DFT results

r2SCAN meta-GGA run on Pt₄Cd₃Al [I4/mmm] finished: bulk modulus B = 168 GPa
HSE12 run on MnCo2In [Fm-3m] (remark: doubtful) finished: bulk modulus B = 89 GPa
vdW-DF2 run on CdHg₄Se₅ [I-4] finished: bulk modulus B = 34 GPa
r2SCAN meta-GGA run on Sr2TiOsO6 [Fm-3m] finished: bulk modulus B = 200 GPa
GGA-PBEsol run on CsFeF₆ [R-3] finished: bulk modulus B = 13 GPa
PET-MAD-S 1.6 (machine-learned potential) run on Cu₃Ga₂ [P-3m1] finished: bulk modulus B = 111 GPa
MACE-MPA-0 (machine-learned potential) run on Ru₇Ir [P-6m2] finished: bulk modulus B = 363 GPa
GGA-PBEsol run on Cs₂PbCrCl₆ [Fm-3m], spin-polarized, FM finished: bulk modulus B = 32 GPa
MACE-MPA-0 (machine-learned potential) run on LuNb₂Al₄ [I4/mmm] finished: bulk modulus B = 123 GPa
PET-OMAD-S (machine-learned potential) run on KNiO₆I [P312] finished: bulk modulus B = 55 GPa
HSEsol run on Pd₂AuSn [P4/mmm] (remark: doubtful: it relaxed to a cell whose proportions differ from the given one's by over 8%) finished: bulk modulus B = 169 GPa
vdW-DF3-opt2 run on half-Heusler HfPtPb finished: bulk modulus B = 134 GPa
PET-OMat-S (machine-learned potential) run on Sc₃RhCo₂ [I4/mmm], I4/mmm chemical order, 67% hetero-pairs finished: bulk modulus B = 123 GPa
PET-OMat-S (machine-learned potential) run on Ti3NbAlCo [Amm2] finished: bulk modulus B = 123 GPa
GGA-PBEsol run on Pt₃Cu₅ [Cmmm] finished: bulk modulus B = 213 GPa
EAM (force field) run on Ti₇CoCu₈ [Pmm2] finished: bulk modulus B = 106 GPa
r2SCAN meta-GGA run on Ag₂Sb₂MnS₆ [C2/m] finished: bulk modulus B = 56 GPa
GGA-PBEsol run on NaAc₂FeS₆ [Fm-3m] finished: bulk modulus B = 74 GPa
PET-OMat-S (machine-learned potential) run on PdCo₃GeSi₃ [R3] finished: bulk modulus B = 182 GPa
PET-OMat-S (machine-learned potential) run on Sr2CaMgCu4As4 [C2/m] finished: bulk modulus B = 62 GPa
HISS run on cubic calcium metasilicate perovskite [Pm-3m] finished: bulk modulus B = 260 GPa; vs observed: bulk modulus = 232 GPa (perovskite, 298 K, isothermal)
EAM (force field) run on MgTaPt₆ [P4/mmm] finished: bulk modulus B = 182 GPa
PET-OMat-S (machine-learned potential) run on MoRu₄Co₃ [Cmm2] finished: bulk modulus B = 241 GPa
SevenNet-l3i5+D3(BJ) (machine-learned potential) run on ZnAl₂GeO₆ [R3] finished: bulk modulus B = 206 GPa